orthorhombic CsTl₂TaO₄ in No. 44; DFT-HSE06; volume per atom: 24.8 Å^3/atom
triclinic HBO₂ in No. 1; r²SCAN+rVV10; formation energy from the elements: -1.99 eV/atom [experiment: HBO2 (phase not stated): formation enthalpy -794.25 kJ/mol (298.15 K)]
orthorhombic NiTcO₂(OH)₂ in No. 43; DFT-r2SCAN; density ρ: 5.53 g/cm3; E_compound − E_competing phases: -31 meV/atom; cohesive energy: 4.71 eV/atom
rhombohedral LiCrS₂ in No. 166; DFT-r2SCAN; formation energy from the elements: -1.29 eV/atom